DFT results

Calculations on the reaction N2H4(g) → NH2* + NH2* (dissociative adsorption; NH2 goes to the Al atom and NH2 to the N atom) at two bonded surface atoms (bare Al and bare N) on adsorbate-free AlN(10-10) (in-plane supercell area 1.23 nm²) with RPBE//r2SCAN+rVV10 (remark: r2SCAN+rVV10 missed its lab check on barriers; a lower path may exist; a spin crossing wasn't calculated; one fragment hasn't reached its own site; other bonds change too) yield a backward reaction barrier of 1.10 eV.
Calculations on a silicon dangling bond back-bonded to three oxygen atoms near the interface of SiO2 with Si(110) (4.3 Å into the amorphous SiO2 from interface 2, total charge 0, reaction: Si• + NH3 → Si-NH2 + H) with hybrid DFT (HSE06) (remark: one path at one site in one model; the bonds that change differ from those named; an end point may not be fully relaxed; not checked against measurements) yield an activation energy for the reverse reaction, Ea,r of 0.38 eV.
Calculations on a Si dangling bond (backed by three O) near the interface of SiO2 on the polar faces of 4H-SiC (4.6 Å into the amorphous SiO2 from interface 1, the Si face, (0001), of 4H-SiC against SiO2, total charge +1, reaction: Si-H → bare Si + H on a nearby anion) with HISS (remark: one path at one site in one model; the products have a lower arrangement; the same calculation in HSE06 missed its lab check) yield an activation energy for the reverse reaction, Ea,r of 0.77 eV.
With HISS, we obtain for a regular O atom near the interface of SiO2 on Si0.5Ge0.5(001) strained to Si (0.5 Å into the amorphous SiO2 from interface 1, total charge +1, reaction: H in a bond of the channel → H on the interface's O) (remark: one path at one site in one model; not checked against measurements) an activation energy for the reverse reaction, Ea,r of 1.47 eV.